Calculations on a Ti interstitial defect (Ti_i) in monoclinic hafnium oxide (P21/c) (charge -1, spin 1/2, about C1 symmetry) with PBEsol on HSE06 geometries yield a net spin on all the Hf atoms of 0.32 electrons, a net spin on all the O atoms of 0.23 electrons and a net spin on all the Ti atoms of 0.45 electrons.